Calculations on the (102̄) surface of Mn₂Cr₅SbO₁₂ in P1̄ with r²SCAN (remark: on (10−2), next to Mn and O, at a higher saddle than the lowest, with the bond at 1.06 Å) yield an energy of the H₂ dissociation transition state with the r2SCAN functional of 0.58 eV.